| Crystal | Space group | Theory | Result |
|---|---|---|---|
| MoW3Se4Te4 | P3m1, #156 | rev-vdW-DF2 | heat of formation -0.31 eV/atom |
| Sn3C2Ge | P3m1 | TPSS | mean density of states in a window of roughly ±0.2 eV centred on E_F 0.238 states/eV per atom |